Calculated properties

The Cᵢ defect in beta-silicon nitride (charge 0, spin 1, about Cs symmetry, nucleus: Si with 3 N at 1.72 to 1.73 Å and 1 C at 1.86 Å, 2.55 Å from the atom with the most spin, mean of 2 alike) was studied in DD-PBE0 on HSE06 geometries, where its net spin on the atom (in its Voronoi cell) equals 0.058 electrons.
thermal atomic layer deposition of NiSi₂ from nickelocene and then SiH₃CH₃ on the silicon-terminated NiSi₂(111) surface (doses: 10 Pa for 2 s then 100 Pa for 10 s, with 5 s purges) was studied in a mean-field microkinetic model on rev-vdW-DF2 (worse than guessing on published processes) (remark: this model missed its lab check; growth from the precursor alone may be false; the model has no sink for the precursor's carbon, so any that stays limits growth; saturation is unsure, as dense layers rebuild the surface; self-limited growth, with solid C favoured), where its net Ni growth per cycle (300 °C) equals 0.30 atoms/nm² and its net Si growth per cycle (300 °C) equals 0.60 atoms/nm².
Within HSE06 on r2SCAN geometries, an O atom (bonded to 3 In and 1 Ga; 3.92 Å from the defect) at an O vacancy holding one H (charge +1; as H on metal; the missing O was bonded to 2 Ga and 1 Zn; nearest metals Ga at 1.8 Å, Zn at 2.0 Å, Ga at 2.8 Å, In at 2.9 Å and In at 3.4 Å) in non-crystalline InGaZnO₄ (remark: such values missed their lab check; a learned potential made the glass; includes a lasting rearrangement of the glass) is found to have a quadrupole coupling C_Q of ¹⁷O of -2.40 MHz.
P at the Σ11(332)[1-10] STGB in bcc Mo (1.07 solute atoms per nm²) was studied in GGA-PBEsol (remark: the same calculation in r2SCAN missed its lab check), where its segregation energy from its most stable site in bulk Mo (negative if bound) (most stable site) equals -1.20 eV.
Within RPBE-D3//r2SCAN+rVV10, Ti(NMe2)4 adsorbed on bare Si(100), with buckled dimers (p(2×2)) (coverage 0.85 per nm², intact) (remark: the same calculation in r2SCAN+rVV10 missed its lab check; partly dissociated, with a bond stretched by over 18%) is found to have an adsorption energy (negative if bound) of -2.89 eV.
The Sb(Ga) defect in α-gallium oxide (space group R-3c, #167) (charge +2, no free-carrier scattering, 1e20 defects/cm³, averaged over directions) was studied in PBEsol (partly with r2SCAN force constants) + T-matrix and Boltzmann transport (remark: the same calculation in r2SCAN missed its lab check on dopants that give free carriers), where its lattice thermal conductivity at 300 K (with only the defect's mass change) equals 14.6 W/(m K).
Within detailed balance with unit sticking on r2SCAN+rVV10//rev-vdW-DF2, SiH₂I₂ adsorbed on the Co/Si-terminated CoSi(100) surface (remark: the same calculation in rev-vdW-DF2 missed its lab check on binding energies; an adsorbate has partly split; some starts fell apart, so it may be short-lived; the slab's lower magnetic state isn't used) is found to have a log10 of the desorption rate constant in s⁻¹ (200 °C) of -11.6, a log10 of the desorption rate constant in s⁻¹ (300 °C) of -6.7 and a log10 of the desorption rate constant in s⁻¹ (400 °C) of -3.2.
Within r2SCAN on r2SCAN+rVV10 geometries, intact adsorbed BF3 on HfO₂(-111) (monoclinic, hydroxylated, 2.3 terminal OH nm⁻² + 2.3 bridging OH nm⁻²) (coverage 0.76 per nm²) is found to have a shift of the vacuum level by the adsorbate (relative to the adsorbate-free surface) of 0.45 eV.
Within RPA@PBEsol//r2SCAN+rVV10, the reaction HCl(g) → HCl(surface, split or whole) on OH-terminated α-quartz SiO₂(0001) (9.7 geminal OH per nm²) after uptake of 2.8 HCl per nm² (1.44 nm² cell) (remark: not checked against measurements) is found to have a mean reaction energy (from zero up to this coverage) of -0.12 eV.
Within r2SCAN molecular dynamics, a recoiling Al atom in AlN (space group P63mc) (wurtzite structure, bonded to 4 N, 192-atom cell at 0 K, kicked along [0.78 0.11 -0.89 -1], 52° from pointing at a bonded neighbour, on a line that passes 1.0 Å from the Al atom 4.2 Å ahead, one trajectory after a recoil of 42.8 eV) is found to have a kinetic energy of the struck atom (at 3.22 fs) of 39.91 eV, a kinetic energy of the struck atom (at 5.17 fs) of 36.72 eV, a kinetic energy of the struck atom (at 7.2 fs) of 33.81 eV, a kinetic energy of the struck atom (at 10.77 fs) of 29.22 eV, a kinetic energy of the struck atom (at 16.22 fs) of 23.10 eV and a kinetic energy of the struck atom (at 24.41 fs) of 7.70 eV.
Within PBEsol ΔSCF on r2SCAN+rVV10 geometries, a surface Si atom (bonded to 4 Ni and Si, and to F of the adsorbate; 0.1 Å above the adsorbate-free surface's top heavy atom) beside reacted CF3 (split into CF2 (on Si) and F (on Si)) on clean NiSi(010) (Pnma setting, b the shortest axis) (coverage 0.89 per nm²) (remark: its lab check passed, but had no case like this; the thin slab distorts; the surface is metastable, as it has a lower form; other products may be lower) is found to have a core-level Si 2p3/2 binding energy (from the Fermi level, calibrated to one measured line) of 100.10 eV and a core-level Si 2p3/2 binding-energy shift (relative to the substrate's own line) of 0.33 eV.
Within RPBE//rev-vdW-DF2, the reaction Ru(CH3CH)Cp(CO)2* → RuCp(CO)2* + CH3CH* on Ru(0001) (remark: this method puts whole depositions too far uphill) is found to have a reaction energy (each species adsorbed separately) of -1.19 eV.